1. Li2TaNbN4 (space group C2/m), (010) surface, 7.6 Å film: DFT (LDA) ionization potential 4.62 eV
2. β-N4Sn3 (space group P63/m), (0001) slab, thickness t = 3.5 Å: DFT-PBE electron affinity 4.91 eV
3. Al6NiPt3 (space group P3m1), (11-20) slab, thickness t = 8.3 Å: DFT-PBEsol surface energy 1.65 J/m²
4. ordered Sn0.25Ge0.75 (space group R3m), silicon substitutional on germanium (next to 4 Ge), +0.5% biaxial strain in the (0001) plane (cubic {111}), 1 in 21 substituted: DFT (LDA) substitution energy 0.16 eV
5. InCu3O2 (space group R-3m), F substituting for O, 1 in 8: revPBE density of states within about 0.4 eV of the Fermi level 0.166 states/eV per atom
6. cubic O3SrTi (space group Pm-3m): DFT-PBE theoretical widest gap near the Fermi level 1.920 eV, theoretical gap between filled and empty levels 1.920 eV [expt.: band gap 3.2 eV (bulk)]
7. ordered Ge0.75Si0.25 (space group Cm), neutral vacancy on the germanium sublattice (site 8 of 9), 36-atom supercell, Si-rich conditions: MACE-MPA-0 (machine-learned potential) defect formation energy 1.88 eV
8. ordered Na1.25Li0.75O (space group P-43m): DFT-PBE density 2.217 g/cm³, mean distance to the nearest neighbour 2.278 Å, lattice constant a 5.309 Å, mean distance from Li to its 4 nearest neighbours 2.278 Å, mean distance from Na to its 4 nearest neighbours 2.312 Å
9. CCaFKO3 (space group P-6m2), (11-20) slab, thickness t = 5.2 Å: PET-OMAD-S+D3(BJ) (machine-learned potential) surface energy 0.65 J/m²
10. AlSb (space group P3m1), Ti substituting for Al, 1 in 18: DFT-PBEsol lattice constant a 4.358 Å, lattice constant c 7.164 Å, mean distance from the doped site to its 4 nearest neighbours 2.696 Å, change in volume per atom 0.434 %
11. ordered Cd0.5Zn0.5O (space group R-3m): DFT-r2SCAN lattice constant a 3.159 Å, lattice constant c 15.70 Å
12. B4NP3 (space group Pmm2), neutral lithium interstitial, 32-atom supercell, elemental reference states: DFT-r2SCAN (remark: doubtful: it includes the strain energy of another functional's geometry) defect formation energy 2.35 eV